Calculated properties

| formula | space group | method | lowest optical phonon at the zone centre (negative if imaginary) [cm⁻¹] |
|---|---|---|---|
| AsP3O4F4 | P1 | rVV10 | 57.87 |